* rhombohedral ordered Cs₀.₅Rb₀.₅ICl₆ (space group R-3m): HSE06 median photon energy of the optical transitions 5.749 eV, CsICl₆–RbICl₆ mixing energy (R-3m endmembers as reference) 0.042 meV atom⁻¹
* trigonal TiNbGaC (space group P-3m1), neutral V(Ga), 32-atom cell, from the pure elements: PBEsol E_form 3.01 eV
* rhombohedral La₄Ti₃O₁₂ (space group R-3), Pd(Ti) (site 1 of 2), 1 in 6: HSE06 lattice parameter a 5.557 Å, lattice parameter c 26.11 Å, mean dopant–neighbour distance over the 6 closest atoms 1.979 Å, relative change in volume per atom 0.228 %
* tetragonal CaZrIr₂(110) surface (space group P4/mmm), 9.1 Å film: PBEsol WF 3.83 eV
* monoclinic AuSnAs(100) surface (space group C2), 16.7 Å film: MACE-MPA-0 (machine-learned potential) E_surf 0.34 J m-2
* Rb2FeI4 (space group P21): r2SCAN+rVV10 largest single-site spin moment (m_max) 3.511 μB
* orthorhombic V₃Ru₅ (space group Pbam), Hf(V) (8-fold site), 1 in 12: MS-B86bl near-Fermi-level density of states (DOS, window half-width ≈ 0.4 eV) 0.551 states/eV per atom
* tetragonal YRu₂Ga₂B (space group P4/mmm), neutral V(Ga), 24-atom cell, from the pure elements: PBEsol E_form 2.59 eV
* MgIn₂As₂, (10-10) slab, about 10 Å thick (on the ordered crystal's own axes), with Ga for the outermost In: HSE03 calculated E_gap 0.00 eV
* monoclinic Ta₄WC₅ (space group C2/m): MACE-MPA-0 (machine-learned potential) (remark: without LO-TO splitting) top zone-centre optical mode 645 1/cm
* orthorhombic BaMgAuSiGe (space group C222₁): MS2 (remark: doubtful: it includes the strain energy of another functional's geometry) E_f -0.48 eV per atom
* rhombohedral Te₄O₉ (space group R-3), Ir(Te) (6-fold site), 1 in 16: TASK net spin magnetisation per cell 3 μB, largest single-site spin moment (m_max) 1.556 μB
* monoclinic HNiOCl (space group Cm), Pd(Ni), 1 in 9: LDA+U net spin magnetisation per cell 14 μB, largest single-site spin moment (m_max) 1.676 μB
* hexagonal CdO(0001) surface (space group P6₃/mmc), 4.7 Å film: HSE12 (remark: doubtful: this k-mesh is coarse for a metal) VBM depth below vacuum 6.21 eV
* tetragonal Cu₂ZnAlTe₄ (space group I-42m), neutral V(Cu), 32-atom cell: HSE06 near-Fermi-level density of states (DOS, window half-width ≈ 0.4 eV) 0.458 states/eV per atom
* monoclinic TiV₅ (space group P2/m): HISS (remark: doubtful: it relaxed to a cell whose proportions differ from the given one's by over 8%) calculated E_gap 0.00 eV
* monoclinic Sc₂Ga₃AlN₆ (space group C2/m): HSE06 E_f -0.92 eV per atom
* V2Al3, (100) film, about 9 Å thick ({310} on the underlying cubic axes), with Ga for the outermost Al: r2SCAN near-Fermi-level density of states (DOS, window half-width ≈ 0.2 eV) 0.684 states/eV per atom
* TaPt2 (space group Immm), (001) surface, 12.7 Å film: r2SCAN mean nearest-neighbour distance 2.783 Å, film thickness (nucleus to nucleus) 11.22 Å, minimum nearest-neighbour distance 2.779 Å
* tetragonal ordered CdSn₀.₅Si₀.₅P₂(100) surface (space group I-4), 5.8 Å film: HSE06 calculated minimum direct band gap 1.573 eV
* cubic ordered Mg₀.₇₅Zn₀.₂₅O (space group P-43m), N(O), 1 in 16: r2SCAN energy of substitution 5.98 eV
* alpha-Mg₂C₃(100) surface, 13.2 Å film: HSE12s electron affinity (EA) 3.27 eV
* monoclinic Ta₅Mo₃ (space group C2/m): PBEsol near-Fermi-level density of states (DOS, window half-width ≈ 0.2 eV) 0.790 states/eV per atom, shear modulus (VRH average) 84.05 GPa, Young's modulus E in the Hill approximation 225.1 GPa, Poisson's ratio from the Hill-averaged bulk and shear moduli 0.339, polycrystalline longitudinal elastic wave velocity v_l 4.818 km/s, transverse wave speed c_T in a polycrystalline solid 2.379 km/s
* tetragonal Sr₂Ni₄SnSb₃ (space group P-4m2), neutral V(Sb) (4-fold site), 30-atom cell, from the pure elements: r2SCAN-L (remark: doubtful: it includes the strain energy of another functional's geometry) E_form 1.81 eV